Calculated properties

When orthorhombic LaMoO3 (space group #62) (temperature: 300) is calculated with r2SCAN+U, the r2SCAN+U BTE 4ph share of heat-carrying phonon scattering at T = 300 K is 8.0 % and the phonon mean free path at 50% cumulative lattice thermal conductivity at 300 K (BTE, r2SCAN+U) is 44.5 nm. We ran HSE06 on Mg2Al4Ge5O18 (space group Cccm) and found that its calculated minimum direct energy gap is 5.75 eV. When the monoclinic Y2FeCrO6(010) surface (space group #14) is calculated with r2SCAN+U, the E_surf is 1.65 J m⁻². We ran an independent-particle absorption spectrum (r2SCAN, shifted to HSE06's gap) on AgIn2AsTe2 (space group I-4m2) and found that its calculated optical absorption edge minus bandgap is 0.06 eV, its refractive-index anisotropy at 589 nm is 0.517 and its refractive index at a wavelength of 589 nm is 3.35. We ran r²SCAN on Rb2Mn3O4 (space group Ibam) and found that its volumetric mass density is 4.60 g cm⁻³, its formation energy with respect to competing phases is 8 meV/atom and its cohesive energy per atom is 4.25 eV/atom. We ran r²SCAN on SmRhSn (space group P-62m) and found that its modulus of rigidity (G) is 32 GPa and its tensile modulus is 88 GPa. We ran r2SCAN+U on orthorhombic ZnGa2O4 (space group #74) and found that its r2SCAN+U BTE 4ph share of heat-carrying phonon scattering at T = 300 K is 6.4 %. We ran r²SCAN on Cu2CdGeTeS3 (space group Cm) (temperature: 600, carriers: holes, doping: 19) and found that its p-type power factor anisotropy at 600 K (AMSET, best-axis peak over worst-axis value at the same doping) is 2.5, its maximum p-type thermoelectric figure of merit at 600 K (assumed κ_L) is 0.82, its deformation potential constant for holes is 1.9 eV and its AMSET input high-frequency relative permittivity is 9.5. We ran r²SCAN on alpha-Co2SiO4 (remark: the magnetic order is undecided) and found that its largest atomic magnetic moment is 2.58 μ_B, its saturation magnetisation μ_0M_s is 0.00 T and its energy advantage of parallel spin alignment over the best alternative arrangement is -22 meV per magnetic atom. Experimentally, it has an ordered moment of 3.3 μB (olivine, for Co, neutron diffraction). We ran a learned potential on monoclinic Cu2CdSnTe2Se2 (space group #5) (pair: Se Te) and found that its lowest two-atom swap energy from a machine-learned potential (MLIP-relaxed cells, no DFT relaxation) is 0.05 eV and its machine-learned potential energy difference, lowest competing ordering minus the given structure, in cells relaxed by that potential and not by DFT (smallest cells, or any size if clearly below that structure) is 8 meV/atom. We ran r2SCAN+rVV10 on orthorhombic LiLa3Se4 (space group #65) and found that its spectral width of the transparent region above the lowest plasmon frequency is 0.00 eV, its width of the spectral range with hyperbolic behavior is 0.00 eV, its CIELAB chroma is 4, its L* colour parameter is 45, its a* (redness/greenness) is -3 and its CIE 1976 colour parameter b* is 2. We ran HSEsol on Ca4ZnSe5 (space group R3m) and found that its cell volume per atom is 31.9 Å^3/atom. We ran r2SCAN+rVV10 on the orthorhombic InSbTe(401) surface (space group #62) and found that its E_surf is 0.51 J m⁻². We ran r²SCAN on monoclinic Ag2CdSnSe2S2 (space group #5) and found that its volumetric mass density is 5.30 g cm⁻³, its formation energy with respect to competing phases is 4 meV/atom and its cohesive energy per atom is 3.06 eV/atom. When Cu3Au-type HfIr3 is calculated with G0W0@r2SCAN, the G0W0 electron lifetime at 2 eV is 7.7 fs, the G0W0 electron inelastic scattering length at 2 eV is 3.3 nm, the G0W0 electron inelastic scattering length at 5 eV is 2.6 nm, the quasihole lifetime at 2 eV from one-shot GW is 4.7 fs and the hole IMFP at 2 eV (G0W0) is 1.8 nm. When orthorhombic BaAg4Te3 (space group #63) (element: Te) is calculated with a learned potential, harmonic, on a structure that the potential relaxed and DFT didn't, the lowest Γ-point optical phonon frequency from a machine-learned potential (negative if imaginary) is 9 cm⁻¹, the highest zone-centre mode wavenumber from an ML force field neglecting LO/TO splitting is 148 cm⁻¹, the MLIP-predicted frequency of the softest cell-doubling mode (negative for an unstable mode) is -9 cm⁻¹, the most negative phonon frequency (MLIP, 0 if no imaginary modes) is -9 cm⁻¹ and the upper limit of the phonon spectrum predicted by an ML potential is 148 cm⁻¹. When tetragonal Zr2Nb2Rh (space group #139) is calculated with PBEsol, the bulk modulus is 160 GPa. When cubic Li2HgBi (space group #216) is calculated with r2SCAN+rVV10, the formation enthalpy is -0.23 eV/atom. When YIr2O6 (space group P-31m) is calculated with r²SCAN (remark: without scattering by spins), the r2SCAN phonon thermal conductivity in the a direction at 300 K from Boltzmann transport theory is 11.29 W m-1 K-1, the lattice thermal cond. κ_latt ∥ b (T = 300 K, r2SCAN, Boltzmann eq.) is 11.29 W m-1 K-1, the lattice thermal conductivity κ_L in the c direction at 300 K from the phonon BTE with the r2SCAN functional is 7.09 W m-1 K-1, the κ_L (avg., isotopically pure, 300 K, r2SCAN-BTE) is 9.92 W m-1 K-1 and the r2SCAN-BTE phonon thermal conductivity at 300 K, maximised over all directions is 11.29 W m-1 K-1. When NaCl-type PrN is calculated with Meep, on r2SCAN with the gap of HSE06, the wire-grid PER at 365 nm is 12.0 dB and the 365 nm transmittance as a wire-grid polarizer is 73 %. We ran r²SCAN on tetragonal Ca4Al6CrO16 (space group #82) and found that its modulus of rigidity (G) is 33 GPa and its tensile modulus is 86 GPa. When tetragonal Ag2BeSnS4 (space group #82) is calculated with G0W0@r2SCAN (with r2SCAN's spin-orbit coupling added), the calculated minimum direct band gap (G0W0+SOC) is 2.14 eV and the calculated minimum direct gap minus fundamental gap from G0W0 with spin-orbit coupling is 0.00 eV. When monoclinic MgZn3O4 (space group #8) is calculated with r²SCAN, the static k value is 8.0. When langasite-type Ca3Ga2Ge4O14 is calculated with HSE06, the calculated band gap is 4.65 eV.